Simulation summary

Task: estimate the PBEsol result for Cd4PbS3Te2 (space group Cm).
Answer: cell volume per atom 30 Å³ per atom

Q: What does SevenNet-l3i5 (machine-learned potential) give for LaNi2In (space group P63/mmc, #194) (remark: without LO-TO splitting)?
A: The ω_max(Γ) is 195 cm⁻¹.

Task: estimate the r²SCAN result for BeCu4S5 (space group R3m, #160) (-1% (11-20) biaxial strain).
Answer: cell length a 3.559 Å, lattice constant c 44.69 Å, mass per unit volume 4.258 g/cm³, mean nearest-neighbour (NN) spacing 2.185 Å, min. S–1NN distance 2.107 Å and maximum distance from S to its first-shell neighbors 2.276 Å

Task: estimate the rVV10 result for C10H2CuF12O4 (space group P-1) (at 4 GPa).
Answer: maximum spin magnetic moment on a single atom 0.592 μ_B

Q: What does TM give for TaW7 (space group C2/m, #12) (under uniaxial strain of +1.6% in the [100] direction)?
A: The calculated energy band gap is 0.0 eV.

Q: What does r²SCAN give for UCuSn (space group P63/mmc, #194) (+3% (0001) biaxial strain)?
A: The magnetic moment per atom is 1.0 μB/atom.

Q: What does MACE-MPA-0 (machine-learned potential) give for MgSnZn2O4 (space group Pmm2, #25)?
A: The cell volume per atom is 15 Å³ per atom.

Q: What does GFN1-xTB (tight binding) give for TaMo4Se10 (space group P1, #1) (under 3 GPa)?
A: The electronic density of states near the Fermi level (within about 0.4 eV) is 0.596 states/eV per atom.

Q: What does PBEsol+DMFT give for Ni2CoTaO6 (space group R3, #146)?
A: The calculated energy band gap is 3.3 eV.

Task: estimate the HSE06 result for Cu3N (space group Pm-3m, #221) ([001], [110] shear strain component = +5.4%).
Answer: calculated energy band gap 0.8 eV
Measurements on unstrained Cu3N (anti-ReO3, Pm-3m) find an optical gap of 1.92 eV (UV-vis absorption).

Q: What does MACE-MPA-0 (machine-learned potential) give for NpS2 (space group P4/nmm, #129)?
A: The bulk modulus is 86 GPa.

Q: What does GW (G₀W₀@PBE) give for KMgF3 (space group Pm-3m, #221) (at the lattice parameters of KCdF3)?
A: The calculated energy band gap is 9.4 eV.